DFT results

According to DFT (PBEsol), Pt3RuHf2Si4 (P-4m2) (at 15 GPa) has a density of electronic states g(E) within roughly 0.2 eV on either side of the Fermi level of 0.318 states/eV per atom.
According to LAK, cubic Ti3Sb has a density of electronic states g(E) within roughly 0.2 eV on either side of the Fermi level of 1.601 states/eV per atom.
At the LAK level, Ni4BGe (P4/mmm) shows a density of electronic states g(E) within roughly 0.2 eV on either side of the Fermi level of 0.371 states/eV per atom.
According to HSE12s, GaCo2PtSc4 (R-3m) has a density of electronic states g(E) within roughly 0.2 eV on either side of the Fermi level of 0.405 states/eV per atom, a spin polarisation in the vicinity of the Fermi level of 10.83 % and a maximum local spin moment of 1.959 μ_B.
According to DFT-LDA, Ba2CdReO6 (Fm-3m) has a density of electronic states g(E) within roughly 0.2 eV on either side of the Fermi level of 0.641 states/eV per atom, a spin polarisation in the vicinity of the Fermi level of 23.99 % and a maximum local spin moment of 0.235 μ_B.
According to r2SCAN meta-GGA, Sn3Ag2Au4 (C2/m) has a density of electronic states g(E) within roughly 0.2 eV on either side of the Fermi level of 0.293 states/eV per atom.
According to SOGGA, Pt2Rh3Co3 (Pmm2) has a density of electronic states g(E) within roughly 0.2 eV on either side of the Fermi level of 1.167 states/eV per atom, a spin polarisation in the vicinity of the Fermi level of -17.39 % and a maximum local spin moment of 1.964 μ_B.
According to DFT (PBEsol), V2TaTiC4 (C2/m) (on the lattice of HfTaV2C4) has a density of electronic states g(E) within roughly 0.2 eV on either side of the Fermi level of 0.481 states/eV per atom.
According to r2SCAN meta-GGA, Al2Ga2N3As (P3m1) (-3.6% uniaxial strain along [0001], other dimensions held) has a density of electronic states g(E) within roughly 0.2 eV on either side of the Fermi level of 0.069 states/eV per atom, an E_strained − E_unstrained of 16.04 meV atom⁻¹ and a uniaxial stress (+ tensile, − compressive) of -10.75 GPa.
At the DFT-LDA level, W2Si3C5 (Imm2) (+3% uniaxial strain along [010], other dimensions held) shows a density of electronic states g(E) within roughly 0.2 eV on either side of the Fermi level of 0.405 states/eV per atom.
According to rev-vdW-DF2, Ga2NbV2 (P4/mbm) (-2.4% uniaxial strain along [110]) has a density of electronic states g(E) within roughly 0.2 eV on either side of the Fermi level of 0.520 states/eV per atom.
At the r2SCAN meta-GGA level, CuNiZrSi2 (I-4m2) shows a density of electronic states g(E) within roughly 0.2 eV on either side of the Fermi level of 0.261 states/eV per atom, a G_Hill of 93.26 GPa, a VRH Young's modulus of 236.8 GPa, a second-order elastic constant C11 of 269.4 GPa, a second-order elastic constant C12 of 106.4 GPa and a second-order elastic constant C13 of 126.6 GPa.
At the rMS-RPBEl level, SnScGd (I4/mmm) shows a density of electronic states g(E) within roughly 0.2 eV on either side of the Fermi level of 0.604 states/eV per atom, a spin polarisation in the vicinity of the Fermi level of 58.52 % and a maximum local spin moment of 7.055 μ_B.
At the r2SCAN meta-GGA level, TaNb2TiSi4 (Pmm2) (on the lattice of TiMo2TaSi4) (remark: doubtful) shows a density of electronic states g(E) within roughly 0.2 eV on either side of the Fermi level of 0.403 states/eV per atom.
At the AM05 level, ZnMnSc6N2 (R32) shows a density of electronic states g(E) within roughly 0.2 eV on either side of the Fermi level of 1.027 states/eV per atom, a spin polarisation in the vicinity of the Fermi level of -18.10 % and a maximum local spin moment of 3.885 μ_B.
At the DFT (PBEsol) level, Ni5Fe2Cr (I4/mmm) (-2% biaxial strain in the (001) plane) (remark: doubtful) shows a density of electronic states g(E) within roughly 0.2 eV on either side of the Fermi level of 0.899 states/eV per atom, a spin polarisation in the vicinity of the Fermi level of -63.76 %, a maximum local spin moment of 2.465 μ_B, an E_strained − E_unstrained of 8.383 meV atom⁻¹ and a mean in-plane stress (negative in compression) of -6.467 GPa.
At the DFT (PBEsol) level, GaNiO3 (P63/mmc) (on the lattice of MnGaO3) shows a density of electronic states g(E) within roughly 0.2 eV on either side of the Fermi level of 0.264 states/eV per atom, a spin polarisation in the vicinity of the Fermi level of 97.01 % and a maximum local spin moment of 0.755 μ_B.
At the r2SCAN meta-GGA level, Pd2Co5Pt3 (P3m1) shows a density of electronic states g(E) within roughly 0.2 eV on either side of the Fermi level of 0.833 states/eV per atom, a spin polarisation in the vicinity of the Fermi level of -63.17 % and a maximum local spin moment of 2.226 μ_B.
At the r2SCAN meta-GGA level, TaK2I6 (Fm-3m) shows a density of electronic states g(E) within roughly 0.2 eV on either side of the Fermi level of 0.940 states/eV per atom.
At the DFT (PBEsol) level, Ni5Mn4 (I4/mmm) (remark: not the ground state) shows a density of electronic states g(E) within roughly 0.2 eV on either side of the Fermi level of 0.948 states/eV per atom, a spin polarisation in the vicinity of the Fermi level of 62.24 % and a maximum local spin moment of 2.834 μ_B.
At the r2SCAN meta-GGA level, LiPdSr2As2 (P-6m2) (+1% uniaxial strain along [010], other dimensions held) shows a density of electronic states g(E) within roughly 0.2 eV on either side of the Fermi level of 0.482 states/eV per atom, an E_strained − E_unstrained of 0.840 meV atom⁻¹ and a uniaxial stress (+ tensile, − compressive) of 1.226 GPa.
According to WC, FePt2Co (P4/mmm) has a density of electronic states g(E) within roughly 0.2 eV on either side of the Fermi level of 0.917 states/eV per atom, an average Fermi velocity of 3.603 10⁵ m/s, a spin polarisation in the vicinity of the Fermi level of -56.56 %, a maximum local spin moment of 2.830 μ_B and an orbital magnetic moment μL of the most magnetic species of 0.090 μ_B.
According to DFT (PBEsol), Pt3Pd3Rh2 (C222) has a density of electronic states g(E) within roughly 0.2 eV on either side of the Fermi level of 1.892 states/eV per atom.
At the DFT-LDA level, BiAu (P4/mmm) shows a density of electronic states g(E) within roughly 0.2 eV on either side of the Fermi level of 0.416 states/eV per atom and an average Fermi velocity of 11.05 10⁵ m/s.
According to r2SCAN meta-GGA, ZnRuBa2N (P4/mmm) has a density of electronic states g(E) within roughly 0.2 eV on either side of the Fermi level of 0.522 states/eV per atom, a G_Hill of 29.60 GPa, a VRH Young's modulus of 76.17 GPa, a second-order elastic constant C11 of 97.90 GPa, a second-order elastic constant C12 of 13.82 GPa and a second-order elastic constant C13 of 26.36 GPa.
At the DFT-LDA level, CoLa2 (R-3m) shows a density of electronic states g(E) within roughly 0.2 eV on either side of the Fermi level of 1.012 states/eV per atom and an average Fermi velocity of 3.797 10⁵ m/s.
According to LAK, Sn2AuCu5 (Amm2) (-2.25% biaxial strain in the (001) plane) has a density of electronic states g(E) within roughly 0.2 eV on either side of the Fermi level of 0.242 states/eV per atom.
At the WC level, VCaS3 (Cmc21) shows a density of electronic states g(E) within roughly 0.2 eV on either side of the Fermi level of 0.488 states/eV per atom, a spin polarisation in the vicinity of the Fermi level of 75.83 % and a maximum local spin moment of 0.620 μ_B.
At the r2SCAN+SOC level, ZnNi4U (F-43m) shows a density of electronic states g(E) within roughly 0.2 eV on either side of the Fermi level of 1.208 states/eV per atom.
According to HSE06 hybrid DFT, Cd4Y (Pmma) has a density of electronic states g(E) within roughly 0.2 eV on either side of the Fermi level of 0.369 states/eV per atom.
At the r2SCAN+SOC level, Pd6GaTe (P4/mmm) shows a density of electronic states g(E) within roughly 0.2 eV on either side of the Fermi level of 0.514 states/eV per atom.
At the LDA+U level, CuZnInO3 (P3m1) shows a density of electronic states g(E) within roughly 0.2 eV on either side of the Fermi level of 0.507 states/eV per atom.